Calculated properties

| Compound | Symmetry | Case | Theory | Remark | Result |
|---|---|---|---|---|---|
| Ga6PAs4Sb | Pm | neutral antimony antisite on the arsenic site (site 4 of 4), 24-atom supercell, elemental reference states | AM05 | doubtful: it includes the strain energy of another functional's geometry | formation energy 0.67 eV |
| SnGe7 | Pm | neutral tin vacancy (site 1 of 2), Ge-rich case, periodic cell with 32 atoms | LDA | doubtful: it includes the strain energy of another functional's geometry | formation energy 3.01 eV |
| RbKCs2Te6 | Cm | - | LDA | - | electron effective mass 0.55 electron masses |
| Zr3CuAl3Ge2 | P-62m | - | r2SCAN | - | lattice constant a 6.802 Å; lattice constant c 3.826 Å |
| Ag5Au | P-62m | palladium substituting for silver (next to 9 Ag and 3 Au), 1-in-30 replacement | PBEsol | - | density of states within about 0.4 eV of the Fermi level 0.267 states/eV per atom |
| Ga2AlN2P | Imm2 | (100) surface, 5.1 Å film | PBEsol | - | surface energy 1.24 J/m² |
| Pb4S3Se(010) surface | P21/m | 8.4 Å slab | LDA | - | ionization energy 4.85 eV |
| W8V | I4/mmm | - | SOGGA | doubtful: it includes the strain energy of another functional's geometry | formation energy -0.04 eV per atom |
| ScSiTe3 | P-31m | - | PET-OMat-S+D3(BJ) (machine-learned potential) | - | lowest optical phonon at the zone centre (negative if imaginary) 55.56 cm⁻¹ |
| Zn3MgSe2TeS | Cm | - | B1WC | - | calculated band gap 2.16 eV |
| CoNi | P2/m | - | PET-OMat-S (machine-learned potential) | - | formation energy 0.00 eV per atom |
| La4Y2O9 | Cm | neutral O vacancy (site 9 of 9), 30-atom cell | HSE06 | - | mean outward shift of the defect site's first shell of neighbours 0.016 Å; largest shift of a host atom 0.085 Å |
| Ta4ZrHf | F-43m | neutral hafnium antisite on the zirconium site, 24-site supercell | PBEsol | - | density of states within about 0.4 eV of the Fermi level 1.760 states/eV per atom |
| Na2LiPSe4 | I-4 | (100) surface, 14.2 Å film | r2SCAN | - | ionization energy 5.81 eV |
| AlB3P3As | Pm | neutral arsenic vacancy, 32-site supercell | r2SCAN | - | mean outward shift of the defect site's first shell of neighbours -0.193 Å; largest shift of a host atom 0.924 Å |
| CaPt4Al6 | P-6m2 | Hg substituting for Al (5-fold site), 1 in 18 | PBEsol | - | density of states within about 0.4 eV of the Fermi level 0.362 states/eV per atom |
| ZrSn4S10 | C2/m | sheet, 1 layer | HSE06+D3(BJ) | - | calculated band gap 1.85 eV |
| Li5AlS4 | P21/m | neutral Al-on-S antisite (site 2 of 3), 40-atom cell, from the pure elements | HSE06 | doubtful: it includes the strain energy of another functional's geometry | formation energy 6.13 eV |
| AlKS2(001) surface | C2/c | 10.1 Å slab | HSE06 | - | mean distance to the nearest neighbour 2.454 Å; distance between the film's outermost nuclei 9.020 Å; shortest distance between two atoms 2.093 Å |
| Zr4FeCo | I422 | neutral Fe vacancy, 24-atom cell | BEEF-vdW | - | density of states within about 0.4 eV of the Fermi level 1.214 states/eV per atom |
| wurtzite-stannite HgCu2SiSe4 | - | bismuth substituting for copper, 1-in-8 replacement | r2SCAN+D3(BJ) | - | substitution energy 2.14 eV |
| AlNb5 | Cmmm | - | PBEsol | - | elastic Debye temperature 332.6 K |
| AlGaNSb | Cc | - | PBEsol | without LO-TO splitting | highest zone-center phonon 633 cm⁻¹ |
| SnPb4Se5(100) surface | Immm | 4.3 Å slab | GAM | - | ionization energy 4.49 eV |